compound & case & theory & remark & decadic logarithm of the rate per available site in 1/s, from the gas phase over the barrier, at 1 Torr and 400 °C & decadic logarithm of the rate per available site in 1/s, from the gas phase over the barrier, at 1 Torr and 600 °C & decadic logarithm of the rate per available site in 1/s, from the gas phase over the barrier, at 1 Torr and 800 °C & decadic logarithm of the rate per available site in 1/s, from the gas phase over the barrier, at 1 Torr and 1000 °C & log10 of the rate constant in s⁻¹ from the adsorbed state at 400 °C & log10 of the rate constant in s⁻¹ from the adsorbed state at 600 °C \\
\hline
otherwise H-covered Si(001)-2×1 & reaction SiH2Cl2(g) → SiHCl2* + H* (dissociative adsorption) at the two atoms of one dimer (bare Si and bare Si), 2.36 nm² cell & transition-state theory on rev-vdW-DF2//r2SCAN+rVV10 & r2SCAN+rVV10 missed its lab check on barriers & 1.9 & 1.8 & 1.8 & 1.8 & 10.8 & 11.1 \\